First-principles data

We ran SevenNet-0 (machine-learned potential) on NiCu (Cmmm, orthorhombic) and found that its relative total energy (P4/nmm phase taken as zero) is 48.04 meV per atom.